Simulation summary

Compound, Case, Method, Remark, Stable charge state at the CBM of 4H-SiC [e]
O vacancy with added 2 F near the interface of nitrided SiO2 on the polar faces of 4H-SiC, "0.6 Å inside the nitrided a-SiO2 layer from interface 2, the (000-1) C face of 4H-SiC", TASK, one site in one model; shallow levels aren't counted; its rebonding leaves an atom further out short of a bond; its depth differs with its charge, -2